Computed values

compound, symmetry, theory, bulk modulus [GPa]
ordered Cd0.25Hg0.25Zn0.5Se, Pm, Stillinger-Weber (force field), 60
Co4Ge6Ti, I-42m, PBEsol, 157
K4Sb2Zn, R-3m, PBEsol, 14
ordered LaAl0.25Ga0.75O3, P-1, HSE06, 180